Within r2SCAN+rVV10, RbTbS2 in R-3m (at 300 K) is found to have a lattice thermal conductivity of 4.5 W/(m K), an isotopically pure lattice thermal conductivity of 4.6 W/(m K), a lattice thermal conductivity in 100 nm grains of 3.3 W/(m K), a lattice thermal diffusivity of 3.2 mm²/s, an isochoric heat capacity of 1.44 MJ/(m³ K) and a heat capacity weighted anharmonic linewidth percent of frequency of 1.6. Within r²SCAN, Mg2SeS in I-42d (for T = 300 K) is found to have a lattice thermal conductivity of 14 W/(m K), an isotopically pure lattice thermal conductivity of 15 W/(m K), a lattice thermal conductivity in 100 nm grains of 6.9 W/(m K), a lattice thermal diffusivity of 9.3 mm²/s, an isochoric heat capacity of 1.52 MJ/(m³ K) and a heat capacity weighted anharmonic linewidth percent of frequency of 0.71. SrSnOTe in Pnma (for T = 300 K) was studied in r2SCAN+rVV10, where its lattice thermal conductivity (a) equals 0.98 W/(m K), its lattice thermal conductivity (b) equals 1.7 W/(m K) and its lattice thermal conductivity (c) equals 1.1 W/(m K). Cd4BeTe5 in I-4 (for T = 300 K) was studied in r2SCAN+rVV10, where its lattice thermal conductivity equals 3.6 W/(m K), its isotopically pure lattice thermal conductivity equals 3.7 W/(m K), its lattice thermal conductivity in 100 nm grains equals 1.5 W/(m K), its lattice thermal diffusivity equals 2.9 mm²/s, its isochoric heat capacity equals 1.24 MJ/(m³ K) and its heat capacity weighted anharmonic linewidth percent of frequency equals 1.4. Experimentally, Cr3C2 (Pnma) has a thermal conductivity of 19.2 W/(m K) (Cr3C2 type). Within r²SCAN, tongbaite (trichromium dicarbide) (for T = 300 K) (remark: metallic, and in good metals electrons carry most of the heat; the lattice part leaves out scattering by electrons, so may be too high) is found to have a lattice thermal conductivity of 16 W/(m K), an isotopically pure lattice thermal conductivity of 16 W/(m K), a lattice thermal conductivity in 100 nm grains of 11 W/(m K), a lattice thermal diffusivity of 4.6 mm²/s, an isochoric heat capacity of 3.50 MJ/(m³ K) and a heat capacity weighted anharmonic linewidth percent of frequency of 0.96. Within r2SCAN+U, Sr2MnAlO5 in Ima2 (at 300 K) is found to have a lattice thermal conductivity of 3.1 W/(m K), an isotopically pure lattice thermal conductivity of 3.1 W/(m K), a lattice thermal conductivity in 100 nm grains of 2.5 W/(m K), a lattice thermal diffusivity of 1.3 mm²/s, an isochoric heat capacity of 2.47 MJ/(m³ K) and a heat capacity weighted anharmonic linewidth percent of frequency of 3.5. Sr7H12Br2 in P-6 (for T = 300 K) was studied in r²SCAN, where its lattice thermal conductivity equals 4.2 W/(m K), its isotopically pure lattice thermal conductivity equals 4.3 W/(m K), its lattice thermal conductivity in 100 nm grains equals 3.0 W/(m K), its lattice thermal diffusivity equals 2.8 mm²/s, its isochoric heat capacity equals 1.52 MJ/(m³ K) and its heat capacity weighted anharmonic linewidth percent of frequency equals 2.5. Within r2SCAN+U, Ca2MnSbO6 in P-1 (for T = 300 K) is found to have a lattice thermal conductivity of 5.5 W/(m K), an isotopically pure lattice thermal conductivity of 5.5 W/(m K), a lattice thermal conductivity in 100 nm grains of 3.9 W/(m K), a lattice thermal diffusivity of 2.0 mm²/s, an isochoric heat capacity of 2.76 MJ/(m³ K) and a heat capacity weighted anharmonic linewidth percent of frequency of 2.0. Within r²SCAN, SbO2F in Cc (for T = 300 K) is found to have a lattice thermal conductivity of 13 W/(m K), an isotopically pure lattice thermal conductivity of 13 W/(m K), a lattice thermal conductivity in 100 nm grains of 8.4 W/(m K), a lattice thermal diffusivity of 5.2 mm²/s, an isochoric heat capacity of 2.52 MJ/(m³ K) and a heat capacity weighted anharmonic linewidth percent of frequency of 2.0. Ga2AlVO6 in C2/c (at 300 K) was studied in r2SCAN+U, where its lattice thermal conductivity (a) equals 20 W/(m K), its lattice thermal conductivity (b) equals 22 W/(m K) and its lattice thermal conductivity (c) equals 28 W/(m K). Within r²SCAN, Ba6SrZr(BO3)6 in R-3 (for T = 300 K) is found to have a lattice thermal conductivity of 1.5 W/(m K), an isotopically pure lattice thermal conductivity of 1.5 W/(m K), a lattice thermal conductivity in 100 nm grains of 1.2 W/(m K), a lattice thermal diffusivity of 0.74 mm²/s, an isochoric heat capacity of 1.97 MJ/(m³ K) and a heat capacity weighted anharmonic linewidth percent of frequency of 3.0. MgZn2P2 in P-3m1 (for T = 300 K) was studied in r²SCAN, where its lattice thermal conductivity equals 3.4 W/(m K), its isotopically pure lattice thermal conductivity equals 3.5 W/(m K), its lattice thermal conductivity in 100 nm grains equals 2.5 W/(m K), its lattice thermal diffusivity equals 1.5 mm²/s, its isochoric heat capacity equals 2.21 MJ/(m³ K) and its heat capacity weighted anharmonic linewidth percent of frequency equals 4.6. Within r2SCAN+U, ScZrMoO6 in P42nm (for T = 300 K) is found to have a lattice thermal conductivity of 5.8 W/(m K), an isotopically pure lattice thermal conductivity of 5.9 W/(m K), a lattice thermal conductivity in 100 nm grains of 4.5 W/(m K), a lattice thermal diffusivity of 2.2 mm²/s, an isochoric heat capacity of 2.64 MJ/(m³ K) and a heat capacity weighted anharmonic linewidth percent of frequency of 3.2. Experimentally, V2O5 (Pmmn) has a thermal conductivity of 4.4 W/(m K) (298 K). β-vanadia in P21/m (for T = 300 K) was studied in r2SCAN+rVV10, where its lattice thermal conductivity equals 6.9 W/(m K), its isotopically pure lattice thermal conductivity equals 6.9 W/(m K), its lattice thermal conductivity in 100 nm grains equals 5.1 W/(m K), its lattice thermal diffusivity equals 2.6 mm²/s, its isochoric heat capacity equals 2.65 MJ/(m³ K) and its heat capacity weighted anharmonic linewidth percent of frequency equals 2.3. Nb3Cr3C in Fd-3m (for T = 600 K) was studied in r²SCAN (remark: metallic, and in good metals electrons carry most of the heat; the lattice part leaves out scattering by electrons, so may be too high), where its lattice thermal conductivity equals 7.7 W/(m K), its isotopically pure lattice thermal conductivity equals 8.1 W/(m K), its lattice thermal conductivity in 100 nm grains equals 5.1 W/(m K), its lattice thermal diffusivity equals 2.6 mm²/s, its isochoric heat capacity equals 2.92 MJ/(m³ K) and its heat capacity weighted anharmonic linewidth percent of frequency equals 0.46. K3AsSe3 in P213 (for T = 300 K) was studied in r2SCAN+rVV10, where its lattice thermal conductivity equals 0.35 W/(m K), its isotopically pure lattice thermal conductivity equals 0.35 W/(m K), its lattice thermal conductivity in 100 nm grains equals 0.32 W/(m K), its lattice thermal diffusivity equals 0.28 mm²/s, its isochoric heat capacity equals 1.25 MJ/(m³ K) and its heat capacity weighted anharmonic linewidth percent of frequency equals 5.2. Sr3AgSbO6 in R-3c (for T = 300 K) was studied in r²SCAN, where its lattice thermal conductivity (a) equals 2.1 W/(m K), its lattice thermal conductivity (b) equals 2.1 W/(m K) and its lattice thermal conductivity (c) equals 3.0 W/(m K). orthorhombic neodymium manganite (for T = 300 K) was studied in r2SCAN+U, where its lattice thermal conductivity (a) equals 5.4 W/(m K), its lattice thermal conductivity (b) equals 8.0 W/(m K) and its lattice thermal conductivity (c) equals 6.2 W/(m K). Within r²SCAN, La3BeCrS7 in P63 (for T = 600 K) is found to have a lattice thermal conductivity (a) of 1.1 W/(m K), a lattice thermal conductivity (b) of 1.1 W/(m K) and a lattice thermal conductivity (c) of 1.9 W/(m K). copper(II) molybdate-III (for T = 300 K) was studied in r²SCAN, where its lattice thermal conductivity (a) equals 5.6 W/(m K), its lattice thermal conductivity (b) equals 7.9 W/(m K) and its lattice thermal conductivity (c) equals 5.0 W/(m K). Within r²SCAN, MgGaF5 in C2221 (at 600 K) is found to have a lattice thermal conductivity of 3.1 W/(m K), an isotopically pure lattice thermal conductivity of 3.1 W/(m K), a lattice thermal conductivity in 100 nm grains of 2.6 W/(m K), a lattice thermal diffusivity of 0.86 mm²/s, an isochoric heat capacity of 3.57 MJ/(m³ K) and a heat capacity weighted anharmonic linewidth percent of frequency of 4.7. Ho6WO12 in R-3 (for T = 300 K) was studied in r²SCAN, where its lattice thermal conductivity equals 4.2 W/(m K), its isotopically pure lattice thermal conductivity equals 4.2 W/(m K), its lattice thermal conductivity in 100 nm grains equals 2.8 W/(m K), its lattice thermal diffusivity equals 1.7 mm²/s, its isochoric heat capacity equals 2.48 MJ/(m³ K) and its heat capacity weighted anharmonic linewidth percent of frequency equals 2.4. Within r2SCAN+U, CaSc2VO6 in P1 (for T = 600 K) is found to have a lattice thermal conductivity of 3.2 W/(m K), an isotopically pure lattice thermal conductivity of 3.2 W/(m K), a lattice thermal conductivity in 100 nm grains of 2.7 W/(m K), a lattice thermal diffusivity of 0.99 mm²/s, an isochoric heat capacity of 3.28 MJ/(m³ K) and a heat capacity weighted anharmonic linewidth percent of frequency of 6.6. Within r2SCAN+rVV10, Sr5As4 in Cmce (for T = 600 K) is found to have a lattice thermal conductivity of 0.94 W/(m K), an isotopically pure lattice thermal conductivity of 0.94 W/(m K), a lattice thermal conductivity in 100 nm grains of 0.84 W/(m K), a lattice thermal diffusivity of 0.68 mm²/s, an isochoric heat capacity of 1.39 MJ/(m³ K) and a heat capacity weighted anharmonic linewidth percent of frequency of 4.9.